Computed values

(CH3)2NNH2* decomposition into N(CH3)2* and NH2* on the Ru(0001) surface carrying 0.6 cymene per nm², 1.59 nm² cell, cymene: p-cymene | harmonic transition-state theory on RPBE//rev-vdW-DF2 (remark: any barrier to entering the layer is left out; may be too fast, as any rise to the separated fragments isn't counted) | decadic logarithm of the reactive sticking coefficient at 300 °C in the absence of blocking by the layer -5.6